| Formula | Space group | Case | Theory | DOS near E_F (about ±0.2 eV) [states/eV per atom] |
|---|---|---|---|---|
| Sc2InTe | P63/mmc | on the lattice of Sc2InSe | LDA | 0.598 |
| Ir3Ru2 | I4/mmm | - | LDA | 0.874 |